Crystal	Symmetry	Case	Functional	r2SCAN-calculated energy of nondissociative adsorption of H2O [eV]
Pd5B	P21/c	(010) surface	r²SCAN	-0.54
Hf11N12	R-3m	(0001) surface	r²SCAN	-0.38
Mn2Ir3Au2	I4/mmm, #139	(001) face	r²SCAN	-0.21
Nb6AgTe	Cmcm	(010) surface	r²SCAN	-0.37